DFT results

With DFT-LDA, we obtain for neutral As on the Mo site (site 1 of 2) in As3K2Mo3 (P-6m2, no. 187) (32-atom supercell, referenced to the pure elements) (remark: doubtful: it includes the strain energy of another functional's geometry) a formation energy of 1.25 eV.
With rSCAN, we obtain for Au3S2Se2Ta (Cmm2, no. 35) (remark: doubtful: it includes the strain energy of another functional's geometry) an enthalpy of formation of -0.39 eV/atom.
With HSE, we obtain for the (110) surface of Zr4CrZn3 (P4/mmm) (6.9 Å film) (remark: doubtful: the cells may be in different spin or electronic states, so their differences needn't come from the stated change) a degree of spin polarisation around EF of -29.76 %.
With vdW-DF, we obtain for a neutral vacant Ga site (site 4 of 5) in AlAs2Ga7Sb6 (Cm, no. 8) (32-atom supercell, referenced to the pure elements) (remark: doubtful: it includes the strain energy of another functional's geometry) a formation energy of 1.06 eV.
Calculations on a neutral vacant Se site (site 6 of 10) in Nb4Se10W (Cm, no. 8) (45 atoms/cell) with r2SCAN+rVV10 yield a density of states within about 0.4 eV of the Fermi energy of 0.568 states/eV per atom.
With vdW-DF2, we obtain for a (11-20)-oriented Au2MgSc surface (P63/mmc, no. 194) (t_film = 11.3 Å) a workfunction of 3.69 eV.
With SOGGA11-X, we obtain for γ-CuMoO4 (P-1, no. 2) (remark: doubtful) a calculated largest Eg near the Fermi energy of 5.641 eV, a calculated occupied-unoccupied gap of 5.641 eV and a largest on-site spin moment of 0.810 μB.
Calculations on Ba on the Cs site in Br3CaCs (Cmcm, no. 63) (site fraction 1/6) with r²SCAN yield a unit-cell parameter a of 4.368 Å, a b-axis lattice constant of 14.57 Å, a c-axis length of 11.13 Å, a ⟨d⟩ from the doped site to its 8 NNs of 3.467 Å and an atomic volume change ΔΩ/Ω0 of -2.149 %.
With SOGGA11, we obtain for NbMoSe3Te (P-3m1) a density of states within about 0.4 eV of the Fermi energy of 0.442 states/eV per atom.
With r²SCAN, we obtain for IrPtSi (F-43m) a mean atomic volume of 14.9 Å³ per atom.
Calculations on Cd2S5Se3Te2Zn8 (C2, no. 5) with GGA-PBEsol yield an enthalpy of formation of -0.62 eV/atom.
Calculations on Cd2O8Si2Sn (C2/m, no. 12) with HSE yield a calculated largest Eg near the Fermi energy of 2.760 eV and a calculated occupied-unoccupied gap of 2.760 eV.
Calculations on Cl8KRb3 (P1, no. 1) with HSE (remark: doubtful: it includes the strain energy of another functional's geometry) yield a mixing energy relative to KCl2 and RbCl2 in the C2/m structure of 2.782 meV per atom.
Calculations on a film, in (100) orientation, of Co2Ge (≈7 Å thick, Co → Ir substitution at the outermost Co sites) with r²SCAN yield a net magnetic moment μ of 0.87 μ_B/atom.
With DFT-LDA, we obtain for a (0001) film of Fe2Co2Ge (about 12 Å thick (on the ordered crystal's own axes), with Ni for the outermost Fe) a net magnetic moment μ of 1.11 μ_B/atom.
Calculations on Al4As4GaP (Cm, no. 8) with GAM yield a calculated direct gap Eg,dir of 1.626 eV.